Within DFT-HSE06, Zr5TiN6 in P-3m1 is found to have a calculated energy band gap of 0.00 eV.
Pb3MgZnTe5 in R3m was studied in DFT-HSE06 (remark: doubtful: the gap is so narrow that the bands may be crossed or inverted), where its calculated energy band gap equals 0.13 eV.